Calculated properties

transition-state theory on optB88-vdW//r²SCAN+rVV10 run on bare W(110), reaction Ru(tmm)(CO)3 → Ru(tmm)(CO)2* + CO* (Ru(tmm)(CO)3 = tricarbonyl(trimethylenemethane)ruthenium), 1.13 nm² cell, gas at 10 Pa (remark: r2SCAN+rVV10 missed its lab check on sticking probabilities; the adsorbed molecule has a nearly broken bond; the product can fall back, so it assumes a further step that takes 1 s; with estimated vibrations) finished: log10 of the net rate per site in s⁻¹, ignoring competing reactions (150 °C) = 2.7, log10 of the net rate per site in s⁻¹, ignoring competing reactions (250 °C) = 2.2, log10 of the net rate per site in s⁻¹, ignoring competing reactions (350 °C) = 1.8, log10 of the net rate per site in s⁻¹, ignoring competing reactions (450 °C) = 1.6
transition-state theory on rev-vdW-DF2//r²SCAN+rVV10 run on a-SiO2 slab with 4.1 surface OH per nm², reaction O-[C4H12NSi]* + Ru(EtCp)(dmpd) → O-Ru(EtCp)* + [C4H12NSi]dmpd (Ru(EtCp)(dmpd) = (2,4-dimethylpentadienyl)(ethylcyclopentadienyl)ruthenium) at a full inhibitor layer of bis(dimethylamino)dimethylsilane (bound by SiMe2(NMe2)2 + H* → SiC4H12N* + C2H7N; 2.1 per nm²), 1.45 nm² supercell, gas pressure 10 Pa (remark: not checked against measurements; from a constrained structure, not a true saddle; one patch of a glass that a learned potential made; the final products' energy is unknown; the slab has a lower form; with estimated vibrations) finished: log10 of the net rate per site in s⁻¹, ignoring competing reactions (150 °C) = -41.8, log10 of the net rate per site in s⁻¹, ignoring competing reactions (250 °C) = -34.1, log10 of the net rate per site in s⁻¹, ignoring competing reactions (350 °C) = -28.9
transition-state theory on rev-vdW-DF2//r²SCAN+rVV10 run on amorphous Si3N4 with 4.3 NH2 and 4.3 NH per 100 Å² of surface, reaction Ru(dmbd)(CO)3 → RuC9H10O3(NH2)* (in which the surface's Si-N bond parts, with what it took from the surface in brackets; Ru(dmbd)(CO)3 = tricarbonyl(2,3-dimethylbutadiene)ruthenium) at a full inhibitor layer of butanal (bound by butanal → C4H8O*; 0.9 per nm²), 1.16 nm² supercell, gas pressure 10 Pa (remark: not checked against measurements; its edge-sharing tetrahedra may be unusually reactive; one patch of a glass that a learned potential made; the product can fall back, so it assumes a further step that takes 1 s; the slab has a lower form; with estimated vibrations) finished: log10 of the net rate per site in s⁻¹, ignoring competing reactions (150 °C) = -18.5, log10 of the net rate per site in s⁻¹, ignoring competing reactions (250 °C) = -18.1, log10 of the net rate per site in s⁻¹, ignoring competing reactions (350 °C) = -17.8
transition-state theory on rev-vdW-DF2//r²SCAN+rVV10 run on clean Ru(0001) surface, reaction SiH2(NEt2)2 → SiH(NEt2)2* + H* (SiH2(NEt2)2 = bis(diethylamino)silane) at a full inhibitor layer of (dimethylamino)trimethylsilane (bound by SiMe3(NMe2) → SiC5H14N* + ½ H2; 1.9 per nm²), less one molecule per cell,, 1.57 nm² supercell, gas pressure 10 Pa (remark: not checked against measurements; assumes that the H is carried off; the inhibitors move aside, over an unknown barrier; with estimated vibrations) finished: log10 of the net rate per site in s⁻¹, ignoring competing reactions (150 °C) = 4.3, log10 of the net rate per site in s⁻¹, ignoring competing reactions (250 °C) = 4.2, log10 of the net rate per site in s⁻¹, ignoring competing reactions (350 °C) = 4.2
transition-state theory on rev-vdW-DF2//r²SCAN+rVV10 run on amorphous Al2O3 with 7.2 OH per nm², reaction O-H* + GaMe3 → O-GaMe2* + CH4 (GaMe3 = trimethylgallium) at a full inhibitor layer of aniline (bound by aniline + OH* → C6H6N* + H2O; 4.5 per nm²), less one molecule per cell,, 1.11 nm² cell, gas at 10 Pa (remark: not checked against measurements; a higher saddle may lie on the way; one patch of a glass that a learned potential made; the slab has a lower form; with estimated vibrations) finished: log10 of the net rate per site in s⁻¹, ignoring competing reactions (150 °C) = -9.5, log10 of the net rate per site in s⁻¹, ignoring competing reactions (250 °C) = -8.3, log10 of the net rate per site in s⁻¹, ignoring competing reactions (350 °C) = -7.5